Calculated properties

r2SCAN-D4//ωB97X-D3(BJ) run on H-atom loss on electron ionization of gaseous CoH(CO)2 (products: Co(CO)2⁺ + H + 2 e⁻) (remark: not checked against measurements) finished: thermochemical threshold Eth(0 K) = 9.53 eV
LDA + Kubo-Greenwood on PBEsol geometries run on ruthenium monosilicide (RuSi) in Pm-3m, anti-site disordering, direction-averaged, atomic motion neglected, long-range order 0.51, ordered limit 1, random limit 0 (remark: not checked against measurements; the true value may be far higher, owing to localization; the lattice partly rebuilt itself on relaxing; a cell changed shape, which a film might not allow) finished: ρ_res = 311 μΩ-cm